Computed values

PtIn6 (space group P4/mmm), Pd substituting for Pt, 1 in 4
functional: LDA (VWN)
density of states within about 0.4 eV of the Fermi level: 0.477 states/eV per atom

Fe2O3 (space group R-3c), F substituting for O, 4.17% F
functional: LDA
density of states within about 0.4 eV of the Fermi level: 1.224 states/eV per atom
spin polarisation near the Fermi level: -26.97 %
largest spin moment on one atom: 3.404 μB

MnCo2Sn (space group P4/mmm), Ge substituting for Sn, 25% Ge
functional: LDA (VWN)
density of states within about 0.4 eV of the Fermi level: 0.601 states/eV per atom
spin polarisation near the Fermi level: 24.58 %
net spin moment of the cell: 19.89 μB
largest spin moment on one atom: 3.038 μB

strontium cadmium germanide SrCd2Ge2 (space group I4/mmm), Ga_Ge, 1-in-10 replacement
functional: r²SCAN
density of states within about 0.4 eV of the Fermi level: 0.286 states/eV per atom

GaGe2Bi (space group I-42d), Sb substituting for Ge, 1 in 16
functional: r2SCAN+SOC
density of states within about 0.4 eV of the Fermi level: 0.196 states/eV per atom

LaIr2Ga2 (space group I4/mmm)
functional: vdW-DF-cx
density of states within about 0.4 eV of the Fermi level: 0.457 states/eV per atom

IrPt2Al4 intermetallic (space group C2/m)
functional: optB88-vdW
density of states within about 0.4 eV of the Fermi level: 0.144 states/eV per atom

ordered SnSi2.5Ge1.5C2 (space group P1)
functional: MS0
density of states within about 0.4 eV of the Fermi level: 0.106 states/eV per atom

ordered Ba0.5Sr0.5PtSn3 (space group Amm2)
functional: rev-vdW-DF2
density of states within about 0.4 eV of the Fermi level: 0.371 states/eV per atom

yttrium gallium germanide YGaGe (space group P3m1), neutral V_Ge, supercell of 24 atoms
functional: r²SCAN
density of states within about 0.4 eV of the Fermi level: 0.316 states/eV per atom

B2 ScPd, In_Pd, 1-in-16 replacement
functional: PBEsol
density of states within about 0.4 eV of the Fermi level: 0.724 states/eV per atom

Ta2InSe2S2 (space group Cm), neutral Se-on-In antisite, 35-atom cell
functional: PBEsol
density of states within about 0.4 eV of the Fermi level: 0.439 states/eV per atom

La3Pt4Zn4 (space group C2/m), Ga substituting for Zn, 1 in 12
functional: PBEsol
density of states within about 0.4 eV of the Fermi level: 0.525 states/eV per atom

YPt4GaAl2 (space group R-3m), neutral Ga vacancy, 32-atom cell
functional: TM
density of states within about 0.4 eV of the Fermi level: 0.344 states/eV per atom

NiSn2 intermetallic (space group Fm-3m)
functional: r2SCAN-L
remark: doubtful
density of states within about 0.4 eV of the Fermi level: 0.361 states/eV per atom

titanium nickel silicide Ti2Ni3Si4 (space group P-3m1), Hf_Ti, 1-in-8 replacement
functional: r2SCAN+SOC
density of states within about 0.4 eV of the Fermi level: 0.381 states/eV per atom

Ta7Mo (space group P4/mmm), Re substituting for Mo, 1 in 4
functional: r2SCAN+SOC
density of states within about 0.4 eV of the Fermi level: 1.146 states/eV per atom

Ti5Rh3 intermetallic (space group P6_3/mcm)
functional: rev-vdW-DF2
density of states within about 0.4 eV of the Fermi level: 1.210 states/eV per atom

strontium iridium palladium oxide Sr2IrPdO6 (space group P-1), neutral Li_i, supercell of 30 atoms
functional: OFR2
density of states within about 0.4 eV of the Fermi level: 0.684 states/eV per atom
spin polarisation near the Fermi level: 0.04 %
net spin moment of the cell: 1.119 μB
largest spin moment on one atom: 0.163 μB

HfFe2B2 (space group I4/mmm), neutral Fe vacancy, 40-atom cell
functional: PBEsol
density of states within about 0.4 eV of the Fermi level: 0.650 states/eV per atom
spin polarisation near the Fermi level: -13.06 %
net spin moment of the cell: 3.961 μB
largest spin moment on one atom: 1.503 μB

rock-salt niobium(IV) carbide, W_Nb, 1-in-16 replacement
functional: LDA
density of states within about 0.4 eV of the Fermi level: 0.377 states/eV per atom

titanium molybdenum aluminum nitride TiMoAlN (space group P-3m1), O_N (next to 6 Mo), 1-in-8 replacement
functional: PBEsol
density of states within about 0.4 eV of the Fermi level: 0.553 states/eV per atom

ruthenium metal, substitutional vanadium, 1-in-36 replacement
functional: r2SCAN+SOC
density of states within about 0.4 eV of the Fermi level: 0.798 states/eV per atom

tungsten diarsenide (space group C2/m), Pt_W, x_Pt = 5%
functional: rev-vdW-DF2
density of states within about 0.4 eV of the Fermi level: 0.410 states/eV per atom

CuTi2Te4 (space group I41/amd), Ag substituting for Cu, 1 in 4
functional: r²SCAN
density of states within about 0.4 eV of the Fermi level: 0.514 states/eV per atom
spin polarisation near the Fermi level: 72.50 %
net spin moment of the cell: 4.132 μB
largest spin moment on one atom: 0.622 μB

RuRhCo3 intermetallic (space group Cm)
functional: WC
density of states within about 0.4 eV of the Fermi level: 1.585 states/eV per atom
spin polarisation near the Fermi level: -15.68 %
largest spin moment on one atom: 1.388 μB

AuCu4Sn3 intermetallic (space group Pmm2), Zn_Au, 1-in-4 replacement
functional: r2SCAN+SOC
density of states within about 0.4 eV of the Fermi level: 0.369 states/eV per atom

scandium indium sulfide Sc2InS4 (space group I4_1/amd), neutral V_S, supercell of 28 atoms
functional: r2SCAN+D3(BJ)-ATM
density of states within about 0.4 eV of the Fermi level: 0.353 states/eV per atom

D019 WIr3 (space group P63/mmc), Pt substituting for Ir, 1 in 18
functional: PBEsol
density of states within about 0.4 eV of the Fermi level: 0.587 states/eV per atom

VPd3 intermetallic (space group Pm-3m)
functional: vdW-DF2
density of states within about 0.4 eV of the Fermi level: 1.056 states/eV per atom
spin polarisation near the Fermi level: 72.43 %
largest spin moment on one atom: 1.344 μB

Ti6HfCN6 (space group R3m)
functional: r²SCAN
density of states within about 0.4 eV of the Fermi level: 0.380 states/eV per atom

2H-niobium disulphide, Re_Nb, x_Re = 12.5%
functional: rev-vdW-DF2
density of states within about 0.4 eV of the Fermi level: 0.555 states/eV per atom